{"compound": "In4AlSbAs4", "space_group": "P1", "method": "DFT (PBE)", "mixing energy relative to In4AlSb5 and In4AlAs5 in the I-4 structure [meV atom⁻¹]": 8.981}